DFT results

## interstitial H near the interface of SiO2 on Ge(001), 2.4 Å into the amorphous SiO2 from interface 2, bonded to 1 O at charge +1, bonded to 1 H at charge -1, Fermi level at the VBM of Ge, against H2 molecules
HISS results
remark: one site in one model; the defect moves or rebonds away from this site; not checked against measurements
formation energy of the defect with charge q = 0: 0.91 eV
formation energy of the defect with charge q = -1: 1.03 eV

## interstitial F in amorphous InGaZnO4, at a site where it rests at charge -1 as a fluoride ion, with F bonded to Zn at 2.01 Å, Zn at 2.10 Å, In at 2.27 Å, Fermi level at the conduction band minimum, against ½F2
DD-PBE0 results
remark: a learned potential made the glass; not checked against measurements; one site in one model; includes a lasting rearrangement of the glass
formation energy at charge -1: -3.55 eV

## Ga vacancy point defect near the junction of GaN(0001) and Al₀.₅Ga₀.₅N lattice-coherent with it in the plane, 1.6 Å into the GaN from interface 2, the N face, (000-1), of GaN against Al0.5Ga0.5N, at a site bonded to 4 N, Fermi level at the VBM of GaN, against α-Ga
DFT-r2SCAN results
remark: one site in one model; the defect moves or rebonds away from this site; not checked against measurements
formation energy of the defect with charge q = +4: 7.66 eV
formation energy of the defect with charge q = +2: 7.61 eV

## one H₂O impurity, intact or dissociated to a hydroxyl pair, in a-In-Zn-O (In:Zn = 2:1), averaged over void-adjacent sites, EF at the CBM, relative to H₂O(g)
HSE06 (relaxed in HSE06) results
remark: a learned potential made the glass; not checked against measurements, and a related check on crystals missed; without dispersion
E_f for the hydroxyl-pair configuration, charge 0: -1.13 eV
formation enthalpy, charge 0, molecule intact: -0.50 eV